DFT results

PBE gives AlTaO4 (C2/m, No. 12) a shortest Ta nearest-neighbour distance of 1.822 Å and a maximum distance from Ta to its first-shell neighbors of 2.293 Å.